Calculated properties

ZrAu₃ in Pmmn (under biaxial strain of +3% in the (010) plane) was studied in rev-vdW-DF2, where its density of states within about 0.2 eV of the Fermi level equals 0.545 states/eV per atom. Hf₃Zr₃PtSb₂ in P6̄2m (under biaxial strain of +1% in the (0001) plane) was studied in PBEsol, where its density of states within about 0.2 eV of the Fermi level equals 0.560 states/eV per atom, its energy relative to the unstrained cell equals 3.071 meV/atom and its mean in-plane stress, positive in tension equals 2.369 GPa.